First-principles data

At the MS2 level, In2Ga3AlSb6 [Pm] (remark: doubtful: it includes the strain energy of another functional's geometry) shows an energy relative to the composition-weighted average of In5AlSb6 and Ga5AlSb6 in their Pm forms of 11.96 meV/atom.